Within rev-vdW-DF2, VF5 (space group Pnma) (remark: has imaginary modes) is found to have a closest F–F separation of 2.447 Å and a d_min(F-V) of 1.714 Å.
rutile ZnF2 was studied in rev-vdW-DF2, where its closest F–F separation equals 2.638 Å, its d_min(F-Zn) equals 2.038 Å and its closest Zn–Zn separation equals 3.165 Å.
Within rev-vdW-DF2, NiF3 (space group R-3) (remark: open d shells are described poorly without a U) is found to have a closest F–F separation of 2.603 Å and a d_min(F-Ni) of 1.842 Å.
WO2F2 (space group Cmcm) was studied in rev-vdW-DF2 (remark: has imaginary modes), where its closest F–F separation equals 2.826 Å, its d_min(F-O) equals 2.610 Å, its d_min(F-W) equals 1.868 Å, its closest O–O separation equals 2.716 Å and its d_min(O-W) equals 1.767 Å.